When a Mg–vacancy defect pair ($\mathrm{Mg_{Hf}}$–$\mathrm{v_{O}}$) in m-hafnia (most stable geometry for each charge state) is calculated with hybrid DFT (HSE06) (remark: the supercell may bias an open shell's anisotropy; not checked against measurements), the strain derivative of the defect formation energy, dE_f/dε, for biaxial tension in the (001) plane, q = -1, E$_F$ at the VBM is -11 meV/% and the dE^f/dε under [100] uniaxial tension, charge state -1, E$_F$ = E$_V$ is -45 meV/%.

When the reaction H2O* + O* → 2 OH* on Co/Si-terminated CoSi(100) is calculated with RPBE//rev-vdW-DF2 (remark: a lower minimum lies just before the saddle; the top lies below the separated reactants or products), the energy barrier measured from the isolated adsorbed reactants is -0.01 eV.

When the gas-phase dissociative electron attachment e⁻ + SiH3(OMe) → SiH3⁻ + OCH3 is calculated with B2GP-PLYP-D3(BJ)//ωB97X-D3(BJ) (remark: not checked against measurements), the thermochemical threshold at 0 K is 3.45 eV.

We ran RPBE on the antiphase boundary on (1 1 1) with displacement vector 1/2[1 -1 0] in L12 Al3Sc (remark: not checked against measurements) and found that its γ$_{APB}$ is 0.486 J m⁻².

When interstitial Zn in ferroelectric LiTaO3 (R3c) is calculated with DFT (r2SCAN) (remark: the guest may have taken a host atom's site), the r$_{min}$(Zn–O), charge state q = +2 is 1.98 Å.

We ran transition-state theory on ωB97M-V//r2SCAN+rVV10 on the reaction O-[C3H9Si]* + MoO2Cl2 → O-MoO2Cl* + [C3H9Si]Cl at a full inhibitor layer of (dimethylamino)trimethylsilane (bound by SiMe3(NMe2) + H* → SiC3H9* + C2H7N; 2.8 per nm²), less one molecule per cell, on a-SiO$_2$ (4.1 OH/nm²) (A = 1.45 nm², P = 10 Pa) (remark: not checked against measurements; one patch of a glass that a learned potential made; the slab has a lower form; with estimated vibrations) and found that its log k (base 10, k in s⁻¹) for the surface reaction from the adsorbed state at 400 °C is 2.9.

When the 11 O atoms (those within 4 Å of the defect) at interstitial H (charge -1; as H on metal; nearest metals Zn at 1.8 Å, In at 1.9 Å, Zn at 2.5 Å, Ga at 2.8 Å and In at 3.1 Å) in a-InGaZnO$_4$ at a low density of 5.53 g/cm³ is calculated with DFT (r2SCAN) (remark: not checked against measurements; a learned potential made the glass; usually not the lowest form at this charge; without the cell's charged background, about 0.2 eV higher per unit of positive charge), the mean O 1s ΔBE (initial state, same atoms, defective minus defect-free) is -0.24 eV.

When the reaction InCl3(g) → InCl2* + Cl* (dissociative adsorption; the two halves go to neighbouring atoms of two dimers in one row) at whichever two nearby dimer atoms give the lowest path (bare Si and bare Si) on clean Si(001)-(2×1) surface (2.36 nm² slab cell) is calculated with RPBE//r2SCAN+rVV10 (remark: not checked against measurements; a state with two lone dangling bonds may have a lower, spin-polarized form; other bonds change too; the path was followed in a higher electronic state), the E$_{rxn}$ (product vs. separated reactants) is -2.41 eV.